r2SCAN+D3(BJ) gives Au2P2SeS3 (#8) (remark: doubtful: the cell and its end members may not have kept one structure) an enthalpy of mixing ΔH_mix from the Pm end members AuPS2 and AuPSe2 of 18.62 meV/atom.